DFT results

baddeleyite-type hafnia, calcium-titanium pair (Ca(Hf)–Ti(Hf)), charge -1, spin 1/2, about C1 symmetry, nucleus: Hf with 7 O at 2.04 to 2.21 Å, 2.17 Å from the atom with the most spin
functional: PBEsol on HSE06 geometries
remark: this charge is never the stable one; the isotropic part lacks core polarization
isotropic ¹⁷⁷Hf hyperfine coupling a: -9.25 MHz
axial ¹⁷⁷Hf hyperfine coupling b (A∥ = a + 2b): -0.39 MHz